First-principles data

Task: estimate the r2SCAN0 result for trigonal CsSnSbBr6 [P312].
Answer: theoretical bandgap energy 4.1 eV

Q: What does vdW-DF3-opt1 give for monoclinic ordered ReS1.5Se0.5 [Pm]?
A: The theoretical bandgap energy is 0.0 eV.